Calculated properties

## Ge(111):H, one H on each top Ge atom, after substituting Br for 7.2 H per nm², removal of one surface atom as GeBr(g), 1.25 nm² cell
HSE06//r2SCAN+rVV10 results
remark: not checked against measurements; an upper bound
E_removal (easiest site found, any ligands from the surface): 4.44 eV

## initially unpassivated niobium (110) surface with fluorine adsorbed to an areal density of 4.3 atoms/nm², removal of one surface atom as Nb(g), 0.92 nm² cell
r2SCAN+rVV10 results
remark: not checked against measurements; an upper bound
E_removal (easiest site found, any ligands from the surface): 7.82 eV

## initially bare 4H-SiC(11-20), after adsorbing 11.2 HF per nm², removal of one surface atom as CF4(g), 1.07 nm² cell
rev-vdW-DF2//r2SCAN+rVV10 results
remark: not checked against measurements; a rebuilt layer, which a real surface needn't reach; an upper bound
E_removal (easiest site found, any ligands from the surface): 9.78 eV

## TiO2-terminated tetragonal SrTiO3(001), initially clean, with 9.9 HCl nm⁻² adsorbed, removal of one surface atom as H2O(g), 1.21 nm² cell
HSE06//r2SCAN+rVV10 results
remark: not checked against measurements; a rebuilt layer, which a real surface needn't reach; an upper bound
E_removal (easiest site found, any ligands from the surface): 1.54 eV